Computed values

LDA run on Nb2Mo3S7Se3, neutral Nb-on-Se antisite (site 2 of 3) in a sheet, 30-atom cell (remark: doubtful) finished: work function = 5.91 eV